HgRhF6 (R-3) | PBEsol+DMFT | maximum long-time d-shell magnetic moment in the paramagnetic phase: 0.908 Bohr magnetons | maximum equal-time d-shell moment: 1.345 Bohr magnetons
Hf6CoP2 (P31m), Ta substituting for Hf (14-fold site), 1 in 18 | PBEsol+DMFT | maximum long-time d-shell magnetic moment in the paramagnetic phase: 0.103 Bohr magnetons | maximum equal-time d-shell moment: 1.438 Bohr magnetons
rhombohedral zinc bismuth manganese oxide ZnBi2MnO6 (#146), O(i)^0, 30-atom simulation cell | PBEsol+DMFT | maximum long-time d-shell magnetic moment in the paramagnetic phase: 2.923 Bohr magnetons | maximum equal-time d-shell moment: 3.120 Bohr magnetons
Sr2FeNiO6 (Fm-3m) | PBEsol+DMFT | maximum long-time d-shell magnetic moment in the paramagnetic phase: 3.231 Bohr magnetons | maximum equal-time d-shell moment: 3.452 Bohr magnetons
tetragonal Pt3Al (#127), Ru(Al), 1/8 substitution | PBEsol+DMFT | maximum long-time d-shell magnetic moment in the paramagnetic phase: 1.273 Bohr magnetons | maximum equal-time d-shell moment: 1.942 Bohr magnetons
orthorhombic Mn-Fe-Al compound Mn2Fe3Al3 (#71) | PBEsol+DMFT | maximum long-time d-shell magnetic moment in the paramagnetic phase: 0.623 Bohr magnetons | maximum equal-time d-shell moment: 2.117 Bohr magnetons | mass enhancement m*/m: 1.586
La2NiTiO6 (R-3) | PBEsol+DMFT (remark: not the ground state) | maximum long-time d-shell magnetic moment in the paramagnetic phase: 1.842 Bohr magnetons | maximum equal-time d-shell moment: 1.891 Bohr magnetons
tetragonal barium lanthanum manganese sulfide BaLa2MnS5 (#140), Zr(La), 1/8 substitution | PBEsol+DMFT (remark: not the ground state) | maximum long-time d-shell magnetic moment in the paramagnetic phase: 4.559 Bohr magnetons | maximum equal-time d-shell moment: 4.609 Bohr magnetons
rock-salt yttrium(III) nitride, Y-site vanadium, 1/16 substitution | PBEsol+DMFT | maximum long-time d-shell magnetic moment in the paramagnetic phase: 1.250 Bohr magnetons | maximum equal-time d-shell moment: 1.952 Bohr magnetons
tetragonal manganese nickel phosphide MnNi5P (#123), Va(Mn)^0, 28-atom simulation cell | PBEsol+DMFT | maximum long-time d-shell magnetic moment in the paramagnetic phase: 3.672 Bohr magnetons | maximum equal-time d-shell moment: 3.811 Bohr magnetons
orthorhombic RuCoNiCu2Al5 (#38) | PBEsol+DMFT | maximum long-time d-shell magnetic moment in the paramagnetic phase: 0.228 Bohr magnetons | maximum equal-time d-shell moment: 1.348 Bohr magnetons | mass enhancement m*/m: 1.257
monoclinic Ti3NbC2N2 (#6) | PBEsol+DMFT | maximum long-time d-shell magnetic moment in the paramagnetic phase: 0.111 Bohr magnetons | maximum equal-time d-shell moment: 1.639 Bohr magnetons